DFT results

With r²SCAN, we obtain for an O atom (bonded to 2 In and 1 Zn; 3.14 Å from the defect) at an O vacancy holding one H (charge +1; as H on metal; the missing O was bonded to 2 Ga and 1 Zn; nearest metals Zn at 2.0 Å, Ga at 2.5 Å, Ga at 3.3 Å, In at 3.6 Å and In at 3.7 Å) in low-density amorphous structure of InGaZnO4 at 4.75 grams per cubic centimetre (remark: not checked against measurements; a learned potential made the glass; includes a lasting rearrangement of the glass; without the cell's charged background, about 0.2 eV higher per unit of positive charge; with the core hole its sign may differ) an O 1s binding energy shift in the initial-state approximation, relative to the O mean in the pristine film of -0.40 eV and an initial-state oxygen 1s core-electron binding energy minus that of the same atom without the defect of 0.02 eV.